Simulation summary

| Crystal | Space group | System | Method | Remark | Result |
|---|---|---|---|---|---|
| Ge(111) with a monolayer of H (one on each outermost Ge atom) | - | etch step (*Ge)2Ge(OH)2 + H2O(g) → (*Ge)Ge(OH)3 + *GeH (H2O breaking the Ge-Ge back bond; once the site has reacted with 1 H2O), 1.25 nm² surface cell | r2SCAN+rVV10 | - | Ge-O distance at the transition state (a bond that the reaction forms) 1.89 Å; Ge-H distance at the transition state (a bond that the reaction forms) 1.78 Å; scissile O–H bond length in the transition structure 1.21 Å; scissile Ge–Ge bond length in the transition-state geometry 3.80 Å; lower bound on the imaginary frequency of the transition state 694 cm-1 |
| clean (100) surface of molybdenum | - | recoil ejection of Mo from the surface, topmost Mo, 9-fold coordinated to Mo atoms of the surface, recoiling along the outward normal with an initial 6.766 eV, lateral cell area 0.79 nm², 0 K, single MD trajectory | r2SCAN molecular dynamics | - | outward z-displacement of Mo at time 15.36 fs 0.55 Å; outward z-displacement of Mo at time 32.39 fs 1.08 Å; outward z-displacement of Mo at time 48.56 fs 1.52 Å; outward z-displacement of Mo at time 71.17 fs 2.05 Å; outward z-displacement of Mo at time 98.31 fs 2.58 Å; outward z-displacement of Mo at time 125.39 fs 3.02 Å |
| a-In-Ga-O (cation ratio In:Ga = 1:5) | - | O atom (bonded to 3 Ga; 3.29 Å from the defect) at an O vacancy holding one H (charge +1; as H on metal; the missing O was bonded to 1 In and 2 Ga; nearest metals Ga at 1.8 Å, In at 2.3 Å, Ga at 3.0 Å, Ga at 3.6 Å and Ga at 3.7 Å) | r²SCAN | such values missed their lab check; a learned potential made the glass; includes a lasting rearrangement of the glass | electric quadrupole coupling constant C_Q of the O-17 nucleus 5.68 MHz; quadrupolar asymmetry parameter η_Q 0.38 |
| a-Ga-Zn-O (cation ratio Ga:Zn = 5:1) | - | O atom (bonded to 3 Ga; 3.66 Å from the defect) at an O vacancy holding one H (charge +1; as H on metal; the missing O was bonded to 3 Ga; nearest metals Ga at 1.7 Å, Ga at 2.7 Å, Ga at 2.8 Å, Ga at 3.1 Å and Ga at 3.4 Å) | HSE06 on r2SCAN geometries | such values missed their lab check; a learned potential made the glass | electric quadrupole coupling constant C_Q of the O-17 nucleus 5.10 MHz |
| a-HfO₂/a-Al₂O₃ interface with a nearby oxygen vacancy | - | distance to interface 1 = 0.9 Å, in a-Al₂O₃, nearest neighbors 2 × Al, 1 × Hf | HSE | one site in one model | spin-only total magnetic moment of the supercell, charge state +1 1 Bohr magnetons; d_min(Al–Al) across the vacancy, q = +1 3.57 Å; Hirshfeld spin on the main spin-bearing atom, Al, q = +1 0.42 Bohr magnetons |
| hydroxylated β-Ga₂O₃(010) surface with 5.8 terminal and 5.8 bridging OH groups per nm² | - | reacted atomic O (turned into HO2 (with OH from the slab, on Ga)), adsorbate coverage of 0.73 per nm² | r2SCAN on r2SCAN+rVV10 geometries | other products may be lower | adsorption-induced vacuum level shift ΔE_vac (relative to the surface without adsorbate) 0.00 eV |
| AlN | F-43m | in shear on (111) along [1-10], other stresses relaxed | r²SCAN | - | interatomic distance of the most elongated Al-N neighbor pair at 0% applied shear strain 1.891 Å; interatomic distance of the most elongated Al-N neighbor pair at 1.4% applied shear strain 1.891 Å; interatomic distance of the most elongated Al-N neighbor pair at 3.5% applied shear strain 1.892 Å; interatomic distance of the most elongated Al-N neighbor pair at 7% applied shear strain 1.894 Å; interatomic distance of the most elongated Al-N neighbor pair at 10.5% applied shear strain 1.896 Å; interatomic distance of the most elongated Al-N neighbor pair at 14% applied shear strain 1.900 Å |
| NbN | P-6m2 | Bi migration by the vacancy mechanism, on Nb's site, paired with a vacancy of Nb | r²SCAN | - | Bader charge of Bi in the lowest-energy configuration 1.01 e; local magnetic moment on Bi in the most stable configuration 0 Bohr magnetons; ΔV_rel (ground state) 4.4 Å³; shortest Bi–N interatomic distance in the most stable configuration 2.36 Å; shortest Bi–Nb interatomic distance in the most stable configuration 2.98 Å |
| an As dangling bond (backed by one Al, one Ga and one In) near the interface of Al2O3 on As-terminated In0.5Ga0.5As(001) | - | 1.0 Å into the In0.5Ga0.5As from interface 2, the lower As-terminated (001) face of In0.5Ga0.5As against Al2O3, total charge 0, reaction: As-H + NH3 → As-NH2 + H2 | HISS | one path at one site in one model; an end point may not be fully relaxed; not checked against measurements | energy of the initial state with respect to a lone neutral passivated site and a free NH₃ molecule 0.18 eV |
| amorphous 5:1:6 indium-gallium-zinc oxide | - | In atom (bonded to 5 O; to 6 O without the defect; 2.39 Å from the defect) at an O vacancy (charge 0; the missing O was bonded to 2 In and 2 Zn; nearest metals In at 1.7 Å, Zn at 1.7 Å, In at 2.4 Å, Zn at 2.7 Å and Zn at 3.1 Å) | r²SCAN | such values missed their lab check, which had only other elements; a learned potential made the glass; the sign means little, as η is near 1 | ¹¹⁵In NQCC (C_Q) -181 MHz; quadrupolar asymmetry parameter η_Q 1 |
| gas-phase reaction MoF₆ + CH₃SH → Mo(CH₃S)F₅ + HF | - | - | ωB97X-D3(BJ) | - | Mo-S bond length in the first product (bond formed by the reaction) 2.29 Å; MBO of the newly formed Mo–S bond in product 1 1.40; q_Hirshfeld(Mo) in product 1 0.99 e; H–F internuclear separation for the new bond in the second-listed product 0.93 Å; MBO of the newly formed H–F bond in product 2 0.97 |
| Ru(0001) with hcp-site O at one-quarter-monolayer coverage in a (2×2) arrangement | - | band of the symmetric C-H stretch of CH3 bonded to Ru (one mode per cell) at the reacting site after the step Pt(MeCp)Me3 → Pt(MeCp)Me2* + Me*, cell area 1.0 nm² | GGA-PBEsol | the product may have lower forms | mean internuclear distance r of the bonds taking part in the stretch 1.104 Å |
| bare cubic TaN(100), distorted | - | C atom (bonded to 3 H and C; one of 4 alike) of intact adsorbed Si(OEt)4, coverage 0.65 per nm² | RPBE ΔSCF on r2SCAN+rVV10 geometries | not checked against measurements; the thin slab distorts; the surface is metastable, as it has a lower form; the slab is probably too thin, so it may be 0.4 eV off; the hole is probably overscreened in this small cell | core-level C 1s binding-energy shift (relative to C bonded to 3 H and C in gaseous Si(OEt)4, after adding the adsorbate-free surface's work function) -1.26 eV |
| Al3 Sc1 | Pm3̄m | freestanding (111) thin film (t = 0.71 nm), slab of 3 atomic layers, ordered F adlayer (3.5 atoms/nm²) on the top surface, 300 K, transport along [12̄1] | PBEsol on rescaled r2SCAN geometries | not checked against measurements; very sensitive to the Fermi level; for the clean film: very sensitive to the Fermi level | ballistic conductance ratio G/G_clean (same crystallographic direction) 1.04 |
| cadmium-doped 4H-SiC (P6_3mc) containing 1.3×10²¹ cm⁻³ of substitutional Cd_C (2.78% of that sublattice) | - | charge-neutral periodic doping, hexagonal site bonded to 4 silicon atoms, cell fixed to the undoped r2SCAN lattice, dopant site symmetry 3m, no spin-orbit interaction | TASK on r2SCAN geometries | not checked against measurements; another form is close in energy, and other methods may prefer it; one dopant per cell can't show mixed charge states | free carriers per dopant in the host bands 0.00 |
| Pd | Fm3̄m | Br at a vacancy trap site | r2SCAN+rVV10 on rescaled r2SCAN geometries | not checked against measurements; run without spin, though r2SCAN would give the crystal moments; the small cell strains the interstitial, raising its energy | log10 of the vacancy concentration per host atom required to trap 50% of the Br at 100 °C -59.2; log10 of the vacancy concentration per host atom required to trap 50% of the Br at 400 °C -33.6; log10 of the vacancy concentration per host atom required to trap 50% of the Br at 800 °C -21.8 |
| OsAl | Pm-3m | free-standing 0.78 nm thick (111) film, 9 atomic layers, both faces Al-terminated, 300 K, current along [10-1] | PBEsol + non-self-consistent spin-orbit coupling on rescaled r2SCAN geometries | not checked against measurements | ballistic conductance per unit width at E − E_F = -0.2 eV 7.09 G₀/nm; ballistic conductance per unit width at E − E_F = -0.1 eV 7.09 G₀/nm; ballistic conductance per unit width at E − E_F = +0.1 eV 7.00 G₀/nm; ballistic conductance per unit width at E − E_F = +0.2 eV 5.63 G₀/nm |
| TiN(111) slab capped by a complete layer of NH in place of the next N plane | - | N atom (bonded to 2 H, and to Ti of the surface) of intact adsorbed NH2, adsorbate coverage of 1.08 per nm² | r2SCAN ΔSCF on r2SCAN+rVV10 geometries | its lab check passed, but had no case like this; an idealized termination; at best metastable, as a reacted form is lower; a bond of the surface opens | N 1s CLS in the initial-state approximation, relative to the substrate peak -0.14 eV |
| bare monoclinic HfO2(-111) | - | band of the Si-O stretch of O bonded to two Hf and Si (one mode per cell) at the reacting site after the step SiCl4 → SiCl3* + Cl*, 1.3 nm² cell | GGA-PBEsol | the product may have lower forms | mean internuclear distance r of the bonds taking part in the stretch 1.615 Å |
| rearranged, initially bare monoclinic ZrO₂(001) surface at an adsorbed HCl coverage of 5.6 nm⁻² | - | removal of one surface atom as ZrCl4(g), 1.07 nm² surface cell | r2SCAN+rVV10 | not checked against measurements; a rebuilt layer, which a real surface needn't reach; an upper bound | minimum removal energy over the sites sampled, any ligands coming from the surface 4.59 eV |
| SiHCl₃ adsorbed on the Si-terminated NbSi₂(101̄2) surface pre-covered by 5.2 I nm⁻² | - | surface cell area 1.53 nm² | optB88-vdW//rev-vdW-DF2 | the same calculation in rev-vdW-DF2 missed its lab check on clean surfaces; the surface itself rearranges | E_ad (negative = bound) -0.66 eV |
| As1 Ga1 | - | H-Be pair (Hᵢ–Be_{Ga}), charge-state-specific ground-state geometry | r²SCAN | - | relaxation volume ΔV_rel of the 0 charge state -1.0 Å³; strain derivative of the formation energy in charge state 0 under tensile biaxial strain in the (001) plane 5 meV/%; strain sensitivity of the defect formation energy under [110] uniaxial tensile stress, signed minimum over orientations (q = 0) -10 meV/%; highest slope of formation energy vs. tensile strain among defect orientations, uniaxial stress along [110], charge 0 15 meV/% |
| H diffusing inward at the Si-terminated MnP-type RhSi(011) surface | - | lattice parameters ordered b < a < c, most weakly bound atom from the H adlayer of 10.1 atoms nm⁻² (8 per cell), remaining adatoms untouched on the surface, moving from its lowest-energy surface site down to its lowest-energy site at 0–2.15 Å depth | BEEF-vdW on rescaled rev-vdW-DF2 geometries | not checked against measurements | overall activation energy (no ZPE) 1.00 eV |
| gas-phase reaction SiHI₂N(CH₃)₂ + HI → SiI₃N(CH₃)₂ + H₂ | - | - | transition-state theory with Eckart tunneling on r2SCAN-D4//ωB97X-D3(BJ) | the same calculation in ωB97M-V missed its lab check on rates | log10 rate constant (cm3 molecule-1 s-1, 100 °C, high-P limit) -32.0; log10 rate constant (cm3 molecule-1 s-1, 200 °C, high-P limit) -28.2; log10 rate constant (cm3 molecule-1 s-1, 300 °C, high-P limit) -25.7; log10 rate constant (cm3 molecule-1 s-1, 400 °C, high-P limit) -23.9 |
| α-Al₂O₃ (0001), clean surface | - | reaction Al(OCH3)3* + 3 H* (on O) → Al vacancy holding 3 H + Al(OCH3)3(g) at a top Al atom (originally bonded to 3 O), 1.37 nm² surface cell | rev-vdW-DF2//r2SCAN+rVV10 | not checked against measurements | energy cost of releasing the etch product from the surface into the gas phase 6.69 eV |
| a-In-Ga-O (cation ratio In:Ga = 1:1) | - | In atom (neighbours O at 2.03, 2.04, 2.06 and 2.11 Å; nearest metal In at 3.24 Å; 2.44 Å from the defect) at an O vacancy (charge +2; the missing O was bonded to 1 In and 2 Ga; nearest metals In at 2.4 Å, Ga at 2.9 Å, In at 3.3 Å, Ga at 3.4 Å and Ga at 3.5 Å) | r²SCAN | not checked against measurements; a learned potential made the glass; includes a lasting rearrangement of the glass; without the cell's charged background, about 0.2 eV higher per unit of positive charge; with the core hole its sign may differ | initial-state In 1s binding energy relative to the average for indium in the defect-free film 0.33 eV; initial-state ΔBE(In 1s) vs. the same atom without the defect 0.55 eV |
| gaseous Hf(OMe)4(NMe3) | - | name: tetramethoxo(trimethylamine)hafnium | r2SCAN-D4//ωB97X-D3(BJ) | not checked against measurements | vertical IP 8.17 eV; adiabatic ionization energy (cation is a weakly bound complex of fragments) 7.45 eV |
| amorphous Si₄₆N₃₂C₂₆H₂₈ (SiCN:H, [H] = 21 at.%) | - | reaction Si-H + H2 → Si-H + H2 of one molecule with one Si-H bond, at one 1.49 Å bond picked as typical, with the attacked Si bonded to 1 H, 2 N and 1 C, and the leaving H to 1 Si, in the product | r2SCAN+rVV10 | the glass is a bond-switching model | Si···H separation of the attacked centre and the guest molecule's attacking atom 1.49 Å |
| amorphous In-Zn oxide (In:Zn = 1:2) | - | O atom (bonded to 2 In and 1 Zn; 3.83 Å from the defect) at interstitial H (charge -1; as a hydroxyl; nearest metals Zn at 2.5 Å, In at 2.8 Å, Zn at 2.9 Å, Zn at 3.1 Å and In at 3.1 Å) | r²SCAN | not checked against measurements; a learned potential made the glass; it may ionize in a larger cell; metals trap two of the electrons, and in HSE06 such forms are almost never as stable as charge +1; without the cell's charged background, about 0.2 eV higher per unit of positive charge; with the core hole its sign may differ | initial-state O 1s binding energy relative to the average for oxygen in the defect-free film -0.41 eV; initial-state ΔBE(O 1s) vs. the same atom without the defect 0.06 eV |
| cubic BN | - | B-site Si, net magnetization 0 μB (q = +1), 1 μB (q = 0) | HISS | one charge is never the lowest (negative U); from an extrapolated curve; such barriers missed their lab check, and real ones can be far lower | height of the crossing point above the initial-state minimum in the configuration coordinate diagram, electron capture at q = +1 0.14 eV; Marcus electron-capture barrier, q = +1 0.17 eV |
| Hf1 O4 Si1 | I4₁/amd | migration of the Ta interstitial, path: the lowest for long-range travel along one line, charge +2 | GGA-PBEsol | not checked against measurements | migration energy 0.27 eV |
| Re | P6₃/mmc | freestanding (0001) thin film (t = 0.67 nm), decomposed using atomic-sphere projections, conduction along [112̄0] at 300 K, film of 3 atomic planes | r²SCAN | - | ballistic conductance projected onto layer 1 from the top, normalized to the total 38.6 %; ballistic conductance projected onto layer 2 from the top, normalized to the total 22.8 % |